According to HSE06, substitutional vanadium in C (Fd-3m, No. 227) (charge 0, spin 1/2, about D2d symmetry, nucleus: C with 4 C at 1.53 to 1.55 Å, 3.92 Å from the atom with the most spin, mean of 4 alike) has an isotropic ¹³C hyperfine coupling constant of -1.23 MHz, a dipolar ¹³C hyperfine coupling constant T (A∥ = a_iso + 2T) of 0.17 MHz, a Voronoi spin population of the atom of -0.001 electrons and a p contribution to the site's PAW-sphere spin magnetisation of -0.001 electrons.

At the DD-PBE0 on HSE06 geometries level, a defect pair of antisite carbon on the silicon sublattice and silicon-site vanadium in 4H-SiC (4H polytype, charge -1, spin 1, on the quasi-cubic site of Si and the quasi-cubic site of Si, about C1 symmetry, nucleus: C with 4 C at 1.61 to 1.68 Å, part of the defect, 3.06 Å from the atom with the most spin) shows an isotropic ¹³C hyperfine coupling constant of 17.6 MHz, a dipolar ¹³C hyperfine coupling constant T (A∥ = a_iso + 2T) of 1.08 MHz and a Voronoi spin population of the atom of 0.017 electrons.

According to HSE06, a defect pair of aluminum-site carbon and oxygen-site carbon in corundum (Al2O3) (charge 0, spin 1/2, about C1 symmetry, nucleus: C with 1 C at 1.34 Å and 3 Al at 2.06 to 2.23 Å, part of the defect and with the most spin) has an isotropic ¹³C hyperfine coupling constant of 46.2 MHz, a dipolar ¹³C hyperfine coupling constant T (A∥ = a_iso + 2T) of 67.4 MHz, a Voronoi spin population of the atom of 0.695 electrons, an integrated s spin density inside the atomic PAW sphere of 0.020 electrons and a p contribution to the site's PAW-sphere spin magnetisation of 0.386 electrons.